Calculated properties

According to r2SCAN+U, Rb2CrSe3 [Cmcm] has an average volume per atom of 31.5 Å3/atom. At the hybrid DFT (HSE06) level, GdV2O4 [I41/amd] shows a calculated Eg^dir of 1.63 eV, a ρ of 6.66 g/cm3 and an energy relative to the most stable decomposition products of 59 meV/atom. According to the RPA on formation and cohesion (on r2SCAN's orbitals), AlSiP [R3m] has a cohesive energy in the random-phase approximation of 4.16 eV atom⁻¹ and a compound formation energy from RPA total energies of -0.48 eV atom⁻¹. At the r2SCAN+rVV10 level, CuInSiTe4 [I-4] shows an average volume per atom of 30.9 Å3/atom. At the DFT (r2SCAN) level, HfOS [P213] shows a compression modulus of 151 GPa. According to r2SCAN+DMFT at 600 K with a fixed double counting, paramagnetic, TiVW2 [Fm-3m] has a DMFT-calculated electronic gap of the paramagnet of 0.0 eV, a DFT+DMFT mass enhancement factor of 1.08, an instantaneous on-site magnetic moment m_inst (DMFT) of 1.752 μB and a long-time local moment from DMFT of 0.13 μB. According to DFT (r2SCAN), TaMn3 [Fm-3m] has a highest magnetic moment on any atom of 3.83 μB, a saturation magnetization of 0.23 T, an abs(P(EF)) of 3 % and an energetic preference for ferromagnetism over the lowest-lying alternative ordering of -61 meV per magnetic atom. At the DFT (r2SCAN) level, the (0001) CaCu5-type ThNi5 surface shows a surface energy per unit area of 2.16 J/m².